Calculations on Ir_C in zinc-blende SiC (in the q = +1 charge state) with DFT-PBEsol (remark: from a small supercell, whose images affect the defect strongly) yield an Ir self-force constant (same in all directions) of 28.0 eV/Å².
Calculations on Cu on Mg's site in MgO (space group Fm-3m) with G0W0 from r²SCAN + r²SCAN relaxation energies (remark: less sure for a partly filled d or f shell; the host's gap may be too narrow; not converged with the cell's size; not checked against measurements) yield a trap level E_t − E_v (0/−) of 4.90 eV.
Calculations on the O-site N dopant in a-InGaZnO4 (3 K/ps quench) (oxygen site, original nearest neighbors: Ga 1.84 Å, In 2.06 Å, In 2.12 Å) with hybrid DFT (HSE06) (remark: a learned potential made the glass; not checked against measurements, and a related check on crystals missed; the RPA puts such levels lower in energy; one site in one model) yield a trap depth E_c − E_t (+/−) of 1.00 eV.
With a collision-limit estimate on CCSD(T)//PBE0-D3(BJ), we obtain for the gas-phase reaction CBr2 → CBr + Br (remark: not checked against measurements) a log10 of an upper bound on the high-pressure rate constant in s⁻¹ at 200 °C of -12.4, a log10 of an upper bound on the high-pressure rate constant in s⁻¹ at 300 °C of -7.5 and a log10 of an upper bound on the high-pressure rate constant in s⁻¹ at 400 °C of -4.0.
With rev-vdW-DF2//r²SCAN+rVV10, we obtain for the removal of one surface atom as HfF4(g) on hydroxylated monoclinic HfO2(-111) with terminal and bridging OH coverages of 2.3 and 2.3 per nm², in which 3.1 OH per nm² have been replaced by F (surface area of 1.31 nm² per cell) (remark: not checked against measurements; an upper bound) a minimum removal energy over the sites sampled, any ligands coming from the surface of 6.04 eV.
Calculations on S on Ge's site next to interstitial H in diamond-cubic Ge (space group Fd-3m) (at the measured lattice, charge +1, atom: Ge with 1 H at 1.53 Å and 3 Ge at 2.42 Å, 1.5 Å from the defect) with DFT (r2SCAN) yield a net Bader charge on Ge in the ground state of 0.24 e and a Bader charge difference Δq of Ge (defective minus pristine crystal) of 0.24 e.
Calculations on the band of the antisymmetric N-H stretch of hydrogen-bonded NH2 bonded to Si (the higher in wavenumber of 2 such; one mode per cell) at the reacting site after the step N-MoF5* + N2H4 → N-MoF4(NHNH2)* + HF (earlier: MoF6 binds at N-H and loses F as HF; one surface proton had also moved) on (0001)-oriented β-Si3N4 with 6.0 NH2 and 6.0 NH surface species per nm² (in-plane cell area of 1.5 nm²) with DFT-PBEsol (remark: not checked against measurements; the product may have lower forms) yield a per-cell infrared absorption intensity for light polarized normal to the surface of 7.8 km/mol.
With r²SCAN+rVV10, we obtain for the band of the symmetric Si-C stretch of CH3 bonded to Si (mixed with the symmetric Si-O stretch of O bonded to two Si; rock of CH3 bonded to Si; one mode per cell) at the reacting site after the step O-H* + SiMe3(NMe2) → O-SiMe3* + HNMe2 on 2×1-reconstructed (100) face of silicon with each row consisting of identically oriented OH–Si–Si–H dimers (in-plane cell area of 1.2 nm²) (remark: not checked against measurements; this method's intensities are noisy on Si and Ge, and weak ones by twofold or more; the product may have lower forms) a per-cell infrared absorption intensity for light polarized normal to the surface of 0.7 km/mol.
Calculations on surface decomposition of TaH2* to TaH* + H* on the Si termination of TaSi2(10-12) with harmonic transition-state theory on r²SCAN+rVV10//rev-vdW-DF2 (remark: the same calculation in rev-vdW-DF2 missed its lab check on barriers; the surface itself rearranges) yield a log10 of the forward rate constant in s⁻¹ at 200 °C of 7.2, a log10 of the forward rate constant in s⁻¹ at 300 °C of 8.3, a log10 of the forward rate constant in s⁻¹ at 400 °C of 9.1 and a common logarithm of the rate constant of the back reaction in s⁻¹ per site, at 300 °C and unit coverages of 9.7.
Calculations on the second intermediate in the aqueous oxidation of the Ge-Si bond of Ge(SiH3)(OH)2-SiH3 (a cluster model of SiGe) by H2O2 with HF (3 further explicit waters, etchant at 1 mol/L, its parts already together, multistep oxidation; at this point: with the bond whole) with B3LYP-D4/C-PCM yield a r(Ge–Si_leaving) of 2.422 Å.
With DFT (r2SCAN), we obtain for lead-doped ZrO2 in the polar Pca2_1 phase, Pb on 9.38% of cation sites with compensating V_O on 4.69% of O sites (no applied stress, one quasirandom Zr29Pb3O61 supercell, single-domain homogeneous reversal, Pbcm-mediated, O crossing from one side of the cation planes to the other) (remark: the same calculation in r2SCAN+rVV10 missed its lab check; real films switch at far lower fields) an intrinsic coercive field for forward switching, from the steepest slope of the energy path of 13.7 MV/cm and an intrinsic switching field from the maximum slope of the energy path, backward of 14.4 MV/cm.
With r²SCAN+rVV10//rev-vdW-DF2, we obtain for MoO2I2(ads) → MoO2I(ads) + I(ads) on the Mo(110) surface (remark: this method puts whole depositions too far uphill; a bond is so stretched that an adsorbate may be little more than its pieces) a reaction energy with each species adsorbed separately of -0.30 eV.
Calculations on interstitial H in rutile GeO2 (space group P42/mnm) (charge +1, Cs symmetry, local vibrational mode: the highest of 4, mainly a stretch of O-H) with DFT (r2SCAN) yield a mode kinetic energy fraction on the defect H of 0.94, a fraction of the mode's kinetic energy on one O atom 0.99 Å from the defect H atom of 0.06 and a vibration angle of the defect's H atom with respect to the c-axis of 90 °.
Calculations on copper substituted for silicon at the (011) twin boundary in MnP-structured NiSi (solute concentration at the boundary of 1 atom/0.66 nm²) with RPBE (remark: not checked against measurements) yield a minimum segregation energy over all sites, relative to a substitutional site in bulk NiSi (negative if bound) of 0.10 eV.
Calculations on interstitial S in zinc-blende SiGe (space group F-43m) (an ordered alloy, in the lowest form on its migration path) with DFT-PBEsol (remark: a rival form or path lies close; not checked against measurements) yield a lowest eigenvalue of the elastic dipole tensor in charge state 0 (positive for lattice expansion) of 3.1 eV, a middle principal value of the elastic dipole tensor P_ij at q = 0 (positive = expands the crystal) of 5.3 eV and a maximum eigenvalue of the elastic dipole tensor P_ij for q = 0 (positive = expansive) of 21.3 eV.
Calculations on H2 adsorbed on a full inhibitor layer of aniline (bound by aniline + OH* → C6H6N* + H2O; 3.6 per nm²) on wurtzite CoO(0001) with 5.7 bridging OH per nm² (a model of cobalt's native oxide) (1.40 nm² cell) with r²SCAN+rVV10 (remark: includes a rearrangement of the surface; the reference surface relaxed to a lower form) yield a closest-contact distance r_min from adsorbate H to surface H of 2.37 Å and a Bader net charge of the adsorbate of -0.01 e.